Calculated properties

gas-phase reaction Hf(OMe)3(OSiMe3) → Hf(OMe)3 + OSiMe3
functional: PBE0-D3(BJ)
Hf-O distance to the leaving ligand in the reactant: 1.937 Å
total Wiberg-Mayer bond order to the leaving ligand: 0.92
relaxed force constant of the bond that breaks: 371 N/m
Bader charge on the leaving ligand in the reactant: -0.69 e
electronic dissociation energy to unrelaxed fragments: 582 kJ/mol

gas-phase reaction Hf(NMe2)3(OH) → Hf(NMe2)3 + OH
functional: PBE0-D3(BJ)
Hf-O distance to the leaving ligand in the reactant: 1.945 Å
total Wiberg-Mayer bond order to the leaving ligand: 0.96
relaxed force constant of the bond that breaks: 287 N/m
Bader charge on the leaving ligand in the reactant: -0.70 e
electronic dissociation energy to unrelaxed fragments: 562 kJ/mol

the gas-phase reaction Hf(OH)4 → Hf(OH)3 + OH
functional: PBE0-D3(BJ)
Hf-O distance to the leaving ligand in the reactant: 1.926 Å
total Wiberg-Mayer bond order to the leaving ligand: 0.98
relaxed force constant of the bond that breaks: 300 N/m
Bader charge on the leaving ligand in the reactant: -0.68 e
electronic dissociation energy to unrelaxed fragments: 556 kJ/mol

gas-phase reaction Hf(MeCp)(OiPr)3 → Hf(MeCp)(OiPr)2 + OiPr
functional: PBE0-D3(BJ)
Hf-O distance to the leaving ligand in the reactant: 1.925 Å
total Wiberg-Mayer bond order to the leaving ligand: 0.98
relaxed force constant of the bond that breaks: 350 N/m
Bader charge on the leaving ligand in the reactant: -0.66 e
electronic dissociation energy to unrelaxed fragments: 506 kJ/mol